Calculated properties

Calculations on Al0.75Ga0.25As0.5P0.5/In0.75Al0.25As0.0625P0.9375 on GaAs(001) with HSE06 with spin–orbit coupling yield an electron barrier from the first layer into the second of 0.127 eV, a hole barrier from the first layer into the second of -0.101 eV, a computed first layer's gap of 1.90 eV and a computed second layer's gap of 1.92 eV.